Computed values

[r2SCAN+rVV10] Ta2O5 in the amorphous state, reaction Ta-O + H2O → Ta-OH + H-O of one molecule with one Ta-O bond, at one 1.92 Å bond picked for a low product, with the attacked Ta bonded to 6 O, and the leaving O to 2 Ta at an angle of 143° to the bond, in the product (remark: a learned potential made the glass; other bonds change too; the attacked bond doesn't fully break): Bader charge of the attacked Ta = 3.03 e, Bader charge of the leaving O = -1.29 e, Bader charge of the molecule's O = -1.30 e, Bader charge of the transferred H = 0.64 e